Crystal  Symmetry  System  Functional  Result
AlInAsSb  Pmm2  +3.6% [001] uniaxial strain, lateral dimensions fixed  GGA-PBEsol  strain energy per atom 8.550 meV per atom; uniaxial normal stress (compression negative) 2.615 GPa
Pb₃SnSe₄  Cmmm  -0.75% equibiaxial strain in (001)  GGA-PBE  strain energy per atom 0.965 meV per atom; mean in-plane stress (negative in compression) -0.654 GPa
SnGe3  P3m1  +2.4% uniaxial strain along [0001], other dimensions held  PET-OMAD-S (machine-learned potential)  strain energy per atom 4.903 meV per atom; uniaxial normal stress (compression negative) 2.491 GPa
Bi₂Pd₂ZrSr  R3m  -1% uniaxial strain parallel to [1-100]  PET-OMAD-S (machine-learned potential)  strain energy per atom 0.687 meV per atom; uniaxial normal stress (compression negative) -0.912 GPa
PtCoO2  R-3m  -4.5% uniaxial strain along [11-20]  PET-OMat-S (machine-learned potential)  strain energy per atom 19.47 meV per atom; uniaxial normal stress (compression negative) -13.64 GPa
cubic TiBaO₃  -  +2.25% [001]/[110] shear strain  PW91  strain energy per atom 2.501 meV per atom; tangential stress 2.747 GPa
WMoO6  Pmm2  +1.5% biaxial strain in the (010) plane, other dimensions held  GGA-PBE  strain energy per atom 5.809 meV per atom; mean in-plane stress (negative in compression) 4.508 GPa
Ge₅Si₃  P3m1  +1% equibiaxial strain in (0001)  PET-MAD-S 1.6 (machine-learned potential)  strain energy per atom 2.264 meV per atom; mean in-plane stress (negative in compression) 1.654 GPa
Mo3ReS8  Imm2  +1.5% uniaxial strain along [100]  rev-vdW-DF2  strain energy per atom 2.037 meV per atom; uniaxial normal stress (compression negative) 2.118 GPa
Pt3Ag  Cmmm  -0.5% uniaxial strain along [001]  EAM (force field)  strain energy per atom 0.242 meV per atom; uniaxial normal stress (compression negative) -1.036 GPa
ZnCaO₂  P3m1  -3% equibiaxial strain in (11-20)  rigid-ion Morse (force field)  strain energy per atom 7.374 meV per atom; mean in-plane stress (negative in compression) -2.167 GPa
CsCl-type ScMg  -  +0.8% uniaxial strain parallel to [110]  PET-MAD-S 1.6 (machine-learned potential)  strain energy per atom 0.378 meV per atom; uniaxial normal stress (compression negative) 0.647 GPa
SrHF  F-43m  +0.75% equibiaxial strain in (001)  AM05  strain energy per atom 0.535 meV per atom; mean in-plane stress (negative in compression) 0.761 GPa
Zn₄PdPt₃  Pmm2  +0.75% equibiaxial strain in (001)  SevenNet-l3i5 (machine-learned potential)  strain energy per atom 0.477 meV per atom; mean in-plane stress (negative in compression) 0.676 GPa
CaLiN  Pnma  -1% equibiaxial strain in (001)  PET-OMat-S (machine-learned potential)  strain energy per atom 1.258 meV per atom; mean in-plane stress (negative in compression) -1.421 GPa
RuTiSrBaO₆  P4mm  -2.25% (110) biaxial strain, out-of-plane dimension fixed  CHGNet 0.3.0 (machine-learned potential)  strain energy per atom 15.57 meV per atom; mean in-plane stress (negative in compression) -9.076 GPa
ZrCoBi  F-43m  -1.5% uniaxial strain along [001]  r²SCAN  strain energy per atom 3.434 meV per atom; uniaxial normal stress (compression negative) -3.700 GPa
MoSTe  R3m  -3% equibiaxial strain in (0001)  DFT-LDA  strain energy per atom 27.37 meV per atom; mean in-plane stress (negative in compression) -7.470 GPa
NiPtSi₂  Pmc2₁  +1.5% [100]/[010] shear strain  PET-OMAD-S (machine-learned potential)  strain energy per atom 0.924 meV per atom; tangential stress 1.495 GPa
Ga₄P₂AsSb  Cm  +0.75% [100]/[010] shear strain  GFN1-xTB (tight binding)  strain energy per atom 0.103 meV per atom; tangential stress 0.182 GPa
BaSrTi2O6  P4/mmm  +1.5% uniaxial strain along [001]  GGA-PBE  strain energy per atom 1.933 meV per atom; uniaxial normal stress (compression negative) 3.370 GPa
cubic SnK₂Br₆  -  -1% equibiaxial strain in (110)  GGA-PBE  strain energy per atom 0.433 meV per atom; mean in-plane stress (negative in compression) -0.200 GPa
cubic BaSnO3  Pm-3m  -1% uniaxial strain along [001]  r²SCAN  strain energy per atom 1.262 meV per atom; uniaxial normal stress (compression negative) -2.630 GPa
Mg5ZnS6  C2/m  -2% uniaxial strain along [100]  GGA-PBEsol  strain energy per atom 3.004 meV per atom; uniaxial normal stress (compression negative) -2.757 GPa